Calculations on Al3Tc3Hf2Sc4 in P-3m1, No. 164 with r2SCAN yield a calculated band gap of 0.00 eV. Calculations on In4BiTe3(210) surface in Pm-3m, No. 221 with r2SCAN+rVV10 yield a surface energy of 0.52 J/m². Calculations on Al2HgGeSb4 in I-42m, No. 121 (temperature: 600, bands: hse06, carriers: electrons, doping: 19) with AMSET without the carriers' screening of phonons (r2SCAN's bands fitted to HSE06's, with spin-orbit coupling) yield a share of polar phonons in the pure crystal's scattering of electrons at 600 K of 82 %, a rate at which polar phonons scatter electrons in the pure crystal at 600 K of 11.2 per ps and a Seebeck coefficient with 10¹⁹ electrons per cm³ at 600 K by AMSET of -219 μV/K. Calculations on CuAu-ordered GaAs0.5P0.5 with HSE06 yield a calculated least direct gap of 2.00 eV. Experiment gives GaAs0.5P0.5 (alloy, F-43m) a smallest direct gap of 2.04 eV (polycrystal, 1e+17 carriers per cm³, 300 K, electroreflectance).